When α-PbO2-type TiO2 with 1 Sr for Ti and 1 O vacancy in 12 formula units (lowest arrangement found, stress-free, space group P1) is calculated with r²SCAN+rVV10 (remark: not checked against measurements; the α-PbO2-type cell is partly reconstructed; the α-PbO2-type cell's phonons weren't tested), the smallest unit cell dimension is 4.749 Å, the intermediate unit-cell length is 4.885 Å, the longest lattice parameter is 5.470 Å, the V/Z is 31.67 Å^3 and the largest deviation of an atom from its ideal position is 1.03 Å.